According to PBE+U, rutile magnesium fluoride has a lowest optical-branch frequency at the BZ center (negative for an imaginary mode) of 90.96 cm-1, an ε∞ (isotropic average) of 1.971, a directionally averaged long-wavelength refractive index of 1.404 and a birefringence Δn (ne − no) of 0.012. As measured, MgF2 (P42/mnm) has an electronic permittivity of 1.91 (rutile), a refractive index of 1.34 (polycrystal, at 5000 nm) and a size of the birefringence of 0.012 (single crystal, green light, optically positive).

At the DFT-PBE level, CdZrN2 [R-3m] shows a lowest optical-branch frequency at the BZ center (negative for an imaginary mode) of 66.16 cm-1.

At the GFN1-xTB (tight binding) level, niobium disulfide [P-3m1, no. 164] shows a lowest optical-branch frequency at the BZ center (negative for an imaginary mode) of 136.9 cm-1.

At the PET-OMat-S+D3(BJ) (machine-learned potential) level, ordered BiInSe1.5Te1.5 [Cm, no. 8] shows a lowest optical-branch frequency at the BZ center (negative for an imaginary mode) of -51.01 cm-1.